[HSE06-D3(BJ)//r2SCAN+rVV10] slab of Si(110) whose top-layer atoms are each capped with one H, etch step (*Si)(*SiH)2SiH + HF(g) + H2O(g) → (*Si)(*SiH)SiHF + *SiH2 + H2O(g) (HF breaking the Si-Si chain bond, with H2O as the proton's relay), 1.25 nm² supercell (remark: its k-points omit Γ, so the gap may be too wide): calculated E_gap (thin slab, incl. surface states, before reaction) = 2.51 eV, slab valence band maximum (VBM) including surface states, relative to vacuum, before reaction = -5.54 eV, E_LUMO (slab, before reaction, vs. vacuum) = -3.03 eV, calculated energy gap E_g of the thin slab with its surface states at the transition state = 2.27 eV, calculated thin-slab E_gap incl. surface states after reaction and desorption of any volatile product = 2.49 eV, vacuum-referenced energy of the slab's highest occupied state after reaction and desorption of any volatile product = -5.67 eV
[HSE06-D3(BJ)//r2SCAN+rVV10] a-SiO2 surface at a coverage of 4.1 F nm⁻², etch step (*O)2SiF2 + CF3(g) → (*O)SiF2(CF3) + *O• (CF3• breaking the Si-O back bond, from the Si side), cleaving the 1.61 Å bond of one Si at the site, initially bound to F (1.56, 1.58 Å) and O (1.60, 1.61 Å), 1.45 nm² slab cell (remark: one edge is a state of the slab's back; one patch of a glass that a learned potential made; one site of one small amorphous model; the surface is metastable, as it has a lower form): calculated E_gap (thin slab, incl. surface states, before reaction) = 7.63 eV, slab valence band maximum (VBM) including surface states, relative to vacuum, before reaction = -9.82 eV, E_LUMO (slab, before reaction, vs. vacuum) = -2.19 eV, calculated energy gap E_g of the thin slab with its surface states at the transition state = 2.48 eV, calculated E_gap (thin slab, incl. surface states, products adsorbed) = 3.35 eV